Simulation summary

Formula; Space group; Case; Functional; Remark; Result
Nb5Si3 (pentaniobium trisilicide); #140; -1.5% [100] uniaxial strain; HISS; -; DOS within ~0.4 eV of EF 0.311 states/eV per atom
Bi2Sn3Se3Te3; #12; -; DFT-r2SCAN; -; DOS within ~0.4 eV of EF 0.274 states/eV per atom
Zr3Ni4Ge2Si2; Immm; +3% biaxial strain in the (010) plane; DFT (LDA); -; DOS within ~0.4 eV of EF 0.446 states/eV per atom
Pt3TaSe8; #12; uniaxial [001] strain of +1.6%, laterally clamped; rMS-RPBEl; -; DOS within ~0.4 eV of EF 0.275 states/eV per atom
Fe3B; Pnma; +2% biaxial strain in the (010) plane; TM; -; "DOS within ~0.4 eV of EF 0.776 states/eV per atom; spin polarization near EF -18.84 %; maximum site-projected spin moment 2.322 μ_B"
Ti5Sc3N8; #166; -; SOGGA; -; DOS within ~0.4 eV of EF 0.340 states/eV per atom
W3Se4; P63/m; -; r²SCAN+SOC; doubtful: the average over energy may be far from the value at the Fermi level itself, and can even change the other way; DOS within ~0.4 eV of EF 0.509 states/eV per atom
Ba3Sr3Pb2SbGe3; C2; -; r²SCAN+SOC; -; DOS within ~0.4 eV of EF 0.492 states/eV per atom
Pt4Ru4Mo4W3Ta; #71; -4.5% (001) biaxial strain, out-of-plane dimension fixed; DFT-PBEsol; -; "DOS within ~0.4 eV of EF 0.613 states/eV per atom; elastic strain energy 150.3 meV/atom; average in-plane stress (tensile positive) -40.39 GPa"
V4O9; #62; -; DFT (LDA); -; "DOS within ~0.4 eV of EF 0.301 states/eV per atom; spin polarization near EF 36.85 %; maximum site-projected spin moment 0.955 μ_B"
ordered Ta0.5Nb0.5C; #12; -; LAK; -; DOS within ~0.4 eV of EF 0.322 states/eV per atom
Sn2AuNi9; #164; -; HSE12s; -; DOS within ~0.4 eV of EF 0.578 states/eV per atom
Zr5RuN5; #12; -1.5% [100] uniaxial strain; DFT-PBEsol; -; "DOS within ~0.4 eV of EF 0.533 states/eV per atom; tension-positive uniaxial stress -3.688 GPa"
Bi2Ti3ScP2; #164; P3m1 ordered phase, 2% dissimilar pairs; DFT-r2SCAN; doubtful: a label or description may not fit the structure that was computed; "DOS within ~0.4 eV of EF 0.553 states/eV per atom; relative energy taking the P3m1 atomic ordering with 24% unlike-species pairs as zero -9.653 meV/atom"
Al6WNb; #65; -; DFT-PBEsol; -; DOS within ~0.4 eV of EF 0.356 states/eV per atom
Zr5Se8; #166; -; GFN1-xTB (tight binding); -; DOS within ~0.4 eV of EF 2.523 states/eV per atom
TiSn2VSe3S5; Pm; -; rev-vdW-DF2; -; "DOS within ~0.4 eV of EF 0.415 states/eV per atom; spin polarization near EF 30.03 %; maximum site-projected spin moment 0.976 μ_B"
Cd2GeSiAs4; P1; -; DFT-PBEsol; -; DOS within ~0.4 eV of EF 0.214 states/eV per atom
Cu2LuO4; #88; +2% [001] uniaxial strain; DFT-r2SCAN; -; "DOS within ~0.4 eV of EF 0.251 states/eV per atom; spin polarization near EF 87.74 %; maximum site-projected spin moment 0.318 μ_B; elastic strain energy 4.138 meV/atom; tension-positive uniaxial stress 6.594 GPa"
CuInLaTeSe2; #6; -; SOGGA; -; DOS within ~0.4 eV of EF 0.434 states/eV per atom
Co2Ir; #164; +2.4% (0001) biaxial strain, out-of-plane dimension fixed; r²SCAN+rVV10; -; "DOS within ~0.4 eV of EF 1.177 states/eV per atom; maximum site-projected spin moment 1.975 μ_B"
MnFe5Al6; P4/mmm; +1.12% shear strain between [110] and [001]; rMS-RPBEl; -; "DOS within ~0.4 eV of EF 0.934 states/eV per atom; spin polarization near EF -62.14 %; maximum site-projected spin moment 2.386 μ_B"
VSi2 (vanadium disilicide); #62; -; DFT-r2SCAN; -; DOS within ~0.4 eV of EF 0.587 states/eV per atom
Fe4MnRuPt4Ni2; P4mm; -; HSE12s; -; "DOS within ~0.4 eV of EF 0.348 states/eV per atom; spin polarization near EF -36.21 %; maximum site-projected spin moment 4.199 μ_B"